At the r²SCAN+rVV10 level, Br2INbO (C2) shows a computed direct band gap of 1.43 eV and a computed energy gap including spin-orbit interaction of 1.32 eV. At the DFT (r2SCAN) level, Ho3Ga5O12 (Ia-3d) (remark: 4f levels left out) shows a computed direct band gap of 4.24 eV. According to hybrid DFT (HSE06), Rb2Te (P63/mmc) has a computed direct band gap of 2.27 eV, a computed energy gap including spin-orbit interaction of 2.15 eV and a computed minimum direct band gap with spin-orbit coupling of 2.15 eV. As measured, Rb2Te (phase not stated) has a band gap of 3.3 eV. According to DFT (r2SCAN), Bi2Li4O5 (P-1) has a computed direct band gap of 3.00 eV and a computed energy gap including spin-orbit interaction of 2.86 eV.